LaLu3O6 (Pmn21) by r²SCAN → volume per atom 13.0 Å³ per atom
Pt3RhCu2Al6 (I4mm), (001) biaxial strain, ε = +1% by PET-OMat-S (machine-learned potential) → volume per atom 14.2 Å³ per atom